Zr₃N₄ (zirconium nitride) [Pnma], (100) surface plane
functional: r2SCAN+D4
E_vac − E_VBM: 5.67 eV

PtCoO₂ delafossite, (112̄0) surface plane, spin-paired calculation
functional: r2SCAN meta-GGA
work function Φ: 4.58 eV

double perovskite WCa₃O₆
functional: HSE06 hybrid DFT
total magnetic moment per atom: 0.00 μB/atom

Ga₃O₇P [R3m]
functional: HSE06 hybrid DFT
calculated energy band gap: 5.51 eV

MgPd6Sn [P4/mmm]
functional: r2SCAN+rVV10
total magnetic moment per atom: 0.00 μB/atom

intermetallic Sc₃Mg₃Pd₂ [P4/mmm]
functional: r2SCAN meta-GGA
cell volume per atom: 20.5 A^3/atom

Zr8C5 [R-3m]
functional: r2SCAN meta-GGA
compression modulus: 159 GPa

Zr₂BS [R3̄m]
functional: r2SCAN+rVV10
compression modulus: 148 GPa

ZnGa7Al8Sb16 [P1]
functional: HSEsol
mass density: 4.97 g/cm3
energy above the lowest-energy combination of other phases: 17 meV/atom

intermetallic Co₂Ni₅ [C2/c]
functional: r2SCAN+rVV10
maximum local moment m_max: 2.02 μB
μ_0M: 1.18 T
magnitude of the spin polarisation of the Fermi-level density of states: 73 %
FM stabilisation energy against the most favourable competing order: 51 meV per magnetic atom

3R-TaS2 [R3m], scheme: MBD-FI, parts: layers
functional: the tool for HSE06 with many-body dispersion
exfoliation energy per unit area from dispersion-uncorrected HSE06: -3.2 meV Å⁻²

Ca₃Ga₂N₄ (calcium gallium nitride) [C2/c], against: water
functional: DD-RSH-CAM
calculated DD-RSH-CAM band gap: 3.59 eV